DFT results

| Crystal | Case | Functional | Remark | log10 of the first-order rate constant in s⁻¹ for reaction of the adsorbed reactant at 25 °C | log10 of the first-order rate constant in s⁻¹ for reaction of the adsorbed reactant at 250 °C | log10 of the first-order rate constant in s⁻¹ for reaction of the adsorbed reactant at 600 °C |
|---|---|---|---|---|---|---|
| amorphous SiO2 surface bearing 4.1 OH per square nanometre | etch step (*O)Si(OH)3 + H2O(g) → *OH + Si(OH)4(g) (H2O breaking the last Si-O back bond, with a neighbouring group of the surface as the proton's relay; once the site has reacted with 1 H2O), at one SiO₄ unit with initial-state Si–O distances of 1.61, 1.62, 1.63 and 1.64 Å, lateral cell area 1.45 nm² | transition-state theory on HSE06-D3(BJ)//r2SCAN+rVV10 | r2SCAN+rVV10 missed its lab check on barriers; a higher saddle may lie on the way; one patch of a glass that a learned potential made; one site of one small amorphous model; the products lie above the transition state; the surface is metastable, as it has a lower form | -10.7 | -1.0 | 4.1 |